Computed values

r2SCAN+rVV10 predicts that one H2 molecule on freestanding 1H-MoS2 monolayer with a Mo-centred vacancy complex that removes all six bonded S (remark: the empty opening is metastable; the gas bonds to the opening on its way, and may stay there; the molecule splits and forms again on the way; the molecule can also react with the sheet) has a zero-point correction to the energy relative to the free gas (at the transition state for passing through) of 0.057 eV.